Computed values

ωB97M-V//ωB97X-D3(BJ) run on the product complex of the gas-phase ligand exchange BBr3 + Al(C2H5)3 → BBr2CH2CH3 + Al(C2H5)2Br, singlet (remark: not checked against measurements) finished: enthalpy at 298 K relative to the separated reactants = -191.5 kJ/mol
PBEsol ΔSCF on r2SCAN+rVV10 geometries run on bare NiAl(110), surface Al atom (bonded to 6 Ni and 3 Al, and to Cl of the adsorbate; 0.1 Å above the adsorbate-free surface's top heavy atom) beside intact adsorbed WOCl4, coverage 1.08 per nm² (remark: its lab check passed, but had no case like this; partly dissociated, with a bond stretched by over 18%; its calibration, in a metal, may not carry over) finished: core-level Al 2p3/2 binding energy (from the Fermi level, calibrated to one measured line) = 72.88 eV